Q: What does PBE give for half-Heusler ScNiSb(110) (d_slab = 8.5 Å)?
A: The E_vac − E_VBM is 3.85 eV.

Q: What does LDA give for a 2D sheet of Si3H (Cl-terminated in place of the outermost H)?
A: The E_vac − E_VBM is 5.85 eV.

Q: What does HSE06+D3(BJ) give for chalcopyrite CGSe(110) (space group I-42d) (d_slab = 5.9 Å)?
A: The E_vac − E_VBM is 6.00 eV.

Q: What does PBEsol give for the (10-10) surface of ScInGa2O6 (space group P-3m1) (11.5 Å film)?
A: The E_vac − E_VBM is 6.43 eV.